With PBEsol ΔSCF on HSE06 geometries, we obtain for a Si atom (bonded to 3 Si at 2.30 to 2.41 Å; 0.0 Å from the defect's centre; 1.0 Å into the Si from the interface) at a Si dangling bond (backed by three Si, a centre of the Pb family) (charge -1; 1.0 Å into the Si from the interface) in a stack of N-incorporated SiO$_2$ on Si(001) (remark: atoms' shifts narrowly missed their lab check; one small model of the interface; the frozen core made Si's shifts 12% too large in test molecules) a core-level Si 2p binding-energy shift (relative to the mean line inside the Si without the defect) of -1.11 eV, an initial-state part of the Si 2p shift (relative to the mean line inside the Si without the defect) of -1.04 eV and a final-state (screening) part of the Si 2p shift (relative to the mean line inside the Si without the defect) of -0.07 eV.
Calculations on a Nb$_{Si}$ center in diamond cubic Si (charge +1, atom: Si with 4 Si at 2.36 to 2.43 Å and 1 Nb at 3.12 Å, 3.1 Å from the defect) with PBEsol ΔSCF on r2SCAN geometries (remark: such values missed their lab check; one k-point can split like atoms by about 0.3 eV; the frozen core may make Si's shifts 10 to 20% too large) yield a core-level Si 2p binding-energy shift (relative to the perfect crystal) of 0.42 eV.